Simulation summary

With PBEsol, we obtain for Sn₃GeSi₂N₈ (#6) (-2.4% (001) biaxial strain) an energy relative to the unstrained cell of 12.50 meV/atom and a mean in-plane stress, positive in tension of -6.228 GPa.